Task: estimate the HISS result for Ti5Nb3CN7 (space group Cm).
Answer: density of states within about 0.4 eV of the Fermi level 0.289 states/eV per atom

Q: What does WC give for CuAuSn (space group F-43m)?
A: The density of states within about 0.4 eV of the Fermi level is 0.344 states/eV per atom.

Task: estimate the rev-vdW-DF2 result for hexagonal PdCu₂Sn₂ (space group P6̄m2).
Answer: density of states within about 0.4 eV of the Fermi level 0.319 states/eV per atom

Q: What does OFR2 give for Ag substituting for Ni in monoclinic Ti₃NiGe₂Si₂ (space group Pm) (substituted fraction x = 1/4)?
A: The density of states within about 0.4 eV of the Fermi level is 0.556 states/eV per atom.

Task: estimate the r²SCAN+SOC result for Pt substituting for Pd in L12 TiPd₃ (8.33% Pt-doped).
Answer: density of states within about 0.4 eV of the Fermi level 0.773 states/eV per atom

Q: What does HISS+SOC give for a neutral vacant O site (site 3 of 3) in monoclinic La₃InO₃ (space group C2/m) (simulation box of 28 atoms) (remark: doubtful)?
A: The density of states within about 0.4 eV of the Fermi level is 0.184 states/eV per atom.

Q: What does DFT (PBEsol) give for cubic MnAl (space group Pm3̄m)?
A: The density of states within about 0.4 eV of the Fermi level is 0.974 states/eV per atom, the spin polarisation near the Fermi level is -76.44 % and the largest spin moment on one atom is 1.847 μB.
Measurements on MnAl (τ, P4/mmm) find an ordered moment of 1.94 μB (for Mn).

Q: What does DFT-LDA give for monoclinic ordered Ru₃Al₂Si₀.₅Ge₀.₅ (space group C2/m)?
A: The density of states within about 0.4 eV of the Fermi level is 0.569 states/eV per atom.

Q: What does HSE06 hybrid DFT give for a neutral native Sn interstitial in rhombohedral ZrTi₆Sn₄ (space group R3̄m) (simulation box of 33 atoms)?
A: The density of states within about 0.4 eV of the Fermi level is 0.639 states/eV per atom.

Task: estimate the r2SCAN meta-GGA result for a neutral vacant Ru site (site 1 of 4) in tetragonal Ta₂WRu₉ (space group P4/mmm) (simulation box of 48 atoms).
Answer: density of states within about 0.4 eV of the Fermi level 1.009 states/eV per atom

Task: estimate the HSE06 hybrid DFT result for tetragonal BaIrGa₆ (space group P4/mmm).
Answer: density of states within about 0.4 eV of the Fermi level 0.323 states/eV per atom

Q: What does DFT (PBEsol) give for Cr substituting for Nb in Zr4NbZn3 (space group P4/mmm) (1 in 4)?
A: The density of states within about 0.4 eV of the Fermi level is 0.833 states/eV per atom.

Q: What does HISS give for Sb substituting for Pd in TiPd2 (space group I4/mmm) (1 in 18)?
A: The density of states within about 0.4 eV of the Fermi level is 0.301 states/eV per atom.

Q: What does r2SCAN meta-GGA give for Sc2Ga5Al (space group Pbam)?
A: The density of states within about 0.4 eV of the Fermi level is 0.345 states/eV per atom.

Q: What does DFT (PBEsol) give for Cd substituting for Au in hexagonal NbAu₂ (space group P6/mmm) (substituted fraction x = 1/18)?
A: The density of states within about 0.4 eV of the Fermi level is 0.442 states/eV per atom.

Task: estimate the mBEEF result for Hf5Pt3 (space group I4/mcm).
Answer: density of states within about 0.4 eV of the Fermi level 1.004 states/eV per atom

Q: What does r2SCAN meta-GGA give for tetragonal Ti₂Te (space group I4/mmm)?
A: The density of states within about 0.4 eV of the Fermi level is 0.806 states/eV per atom.

Task: estimate the DFT (PBEsol) result for a neutral C interstitial in Hf4Al3 (space group Cmmm) (28-atom cell).
Answer: density of states within about 0.4 eV of the Fermi level 0.530 states/eV per atom

Q: What does HSE06 hybrid DFT give for orthorhombic Ta₃W₂Mo (space group Cmmm)?
A: The density of states within about 0.4 eV of the Fermi level is 0.657 states/eV per atom.

Q: What does mBEEF give for Br substituting for Te in Zr2BTe (space group P63/mmc) (25% Br)?
A: The density of states within about 0.4 eV of the Fermi level is 0.397 states/eV per atom.

Q: What does HSE06 hybrid DFT give for L13 Pt₃Cu?
A: The density of states within about 0.4 eV of the Fermi level is 0.607 states/eV per atom.

Q: What does r²SCAN+rVV10 give for Ni substituting for Co in cubic ScHfRuCo (space group F4̄3m) (substituted fraction x = 1/8) (remark: doubtful: the cells may be in different spin or electronic states, so their differences needn't come from the stated change)?
A: The density of states within about 0.4 eV of the Fermi level is 0.357 states/eV per atom and the net spin moment of the cell is 3.566 μB.

Q: What does HSE06 hybrid DFT give for monoclinic Ba₂AuS₃ (space group C2/m)?
A: The density of states within about 0.4 eV of the Fermi level is 0.080 states/eV per atom.

Task: estimate the r2SCAN meta-GGA result for Na substituting for Si in Heusler MnFe₂Si (substituted fraction x = 1/8).
Answer: density of states within about 0.4 eV of the Fermi level 1.082 states/eV per atom, spin polarisation near the Fermi level -2.46 %, net spin moment of the cell 41.19 μB and largest spin moment on one atom 2.343 μB